First-principles data

With ωB97X-D3(BJ), we obtain for gaseous SnF3I⁻ (doublet, anion of: trifluoroiodotin) a maximum Hirshfeld net spin (α − β) at any one fluorine centre of 0.11 and an I Hirshfeld spin population of 0.38.
Calculations on gaseous SiF3(OAc)⁻ (doublet, anion of: (acetato)trifluorosilane) with ωB97X-D3(BJ) yield a maximum Hirshfeld net spin (α − β) at any one fluorine centre of 0.01 and a Hirshfeld spin population on the acetato ligand of 0.95.
Calculations on gaseous SiF3(OEt)⁻ (doublet, anion of: ethoxytrifluorosilane) with ωB97X-D3(BJ) (remark: the ion is at best metastable) yield a maximum Hirshfeld net spin (α − β) at any one fluorine centre of 0.11 and an ethoxy group spin population (Hirshfeld) of 0.20.
With ωB97X-D3(BJ), we obtain for gaseous i-C3F7I⁻ (doublet, anion of: heptafluoro-2-iodopropane) a maximum Hirshfeld net spin (α − β) at any one fluorine centre of 0.05, a lowest spin population on an individual carbon atom from Hirshfeld analysis of 0.03, a maximum Hirshfeld net spin (α − β) at any one carbon centre of 0.40 and an I Hirshfeld spin population of 0.44.